Ni₃FeLa₂As₄ (P4̄m2) by r²SCAN → Fermi-level DOS projected onto La 5d orbitals (per eV per La atom) 0.48, Fermi-level DOS projected onto La 4f orbitals (per eV per La atom) 0.11, Fermi-level DOS projected onto Fe 3d orbitals (per eV per Fe atom) 1.58, Fermi-level DOS projected onto Ni 3d orbitals (per eV per Ni atom) 0.41, Fermi-level DOS projected onto As 4s orbitals (per eV per As atom) 0.034, Fermi-level DOS projected onto As 4p orbitals (per eV per As atom) 0.22
Sn₆PdSr₂ (P3̄m1) by r²SCAN → Fermi-level DOS projected onto Sr 4d orbitals (per eV per Sr atom) 0.23, Fermi-level DOS projected onto Pd 4d orbitals (per eV per Pd atom) 0.15, Fermi-level DOS projected onto Sn 5s orbitals (per eV per Sn atom) 0.071, Fermi-level DOS projected onto Sn 5p orbitals (per eV per Sn atom) 0.34
Al₂CuPt (Fm3̄m) by r²SCAN → Fermi-level DOS projected onto Pt 5d orbitals (per eV per Pt atom) 0.12, Fermi-level DOS projected onto Cu 3d orbitals (per eV per Cu atom) 0.068, Fermi-level DOS projected onto Al 3p orbitals (per eV per Al atom) 0.22
Ga₃Pd₅Y₂ (Cmc2₁) by r²SCAN → Fermi-level DOS projected onto Y 4d orbitals (per eV per Y atom) 0.61, Fermi-level DOS projected onto Pd 4d orbitals (per eV per Pd atom) 0.18, Fermi-level DOS projected onto Ga 4s orbitals (per eV per Ga atom) 0.051, Fermi-level DOS projected onto Ga 4p orbitals (per eV per Ga atom) 0.43
Ga₂VTi₃ (Cmmm) by r²SCAN → Fermi-level DOS projected onto Ti 3d orbitals (per eV per Ti atom) 0.86, Fermi-level DOS projected onto V 3d orbitals (per eV per V atom) 0.98, Fermi-level DOS projected onto Ga 4s orbitals (per eV per Ga atom) 0.007, Fermi-level DOS projected onto Ga 4p orbitals (per eV per Ga atom) 0.16
AlZr₂Si₂ (C2/c) by r²SCAN → Fermi-level DOS projected onto Zr 4d orbitals (per eV per Zr atom) 0.73, Fermi-level DOS projected onto Al 3p orbitals (per eV per Al atom) 0.14, Fermi-level DOS projected onto Si 3p orbitals (per eV per Si atom) 0.13
Zn₃CuPt₄Ba₂ (P4̄m2) by r²SCAN → Fermi-level DOS projected onto Ba 5d orbitals (per eV per Ba atom) 0.25, Fermi-level DOS projected onto Pt 5d orbitals (per eV per Pt atom) 0.15, Fermi-level DOS projected onto Cu 3d orbitals (per eV per Cu atom) 0.13, Fermi-level DOS projected onto Zn 3d orbitals (per eV per Zn atom) 0.006
NbHf₂B₆ (P6/mmm) by r²SCAN → Fermi-level DOS projected onto Hf 5d orbitals (per eV per Hf atom) 0.33, Fermi-level DOS projected onto Nb 4d orbitals (per eV per Nb atom) 0.67, Fermi-level DOS projected onto B 2p orbitals (per eV per B atom) 0.076